compound & space group & theory & result \\
\hline
Ga$_8$Cu$_3$Mg$_3$(100) surface & Immm, orthorhombic & DFT-r2SCAN & work function φ 4.33 eV \\
Ni$_5$GeP & P4/mmm, tetragonal & DFT-r2SCAN & E$_f$ -0.39 eV per atom \\